Calculated properties

NiIr2Si6 (Immm, No. 71), (100)-oriented surface, 3.9 Å thick layer
functional: LDA
surface energy per unit area: 1.67 J/m^2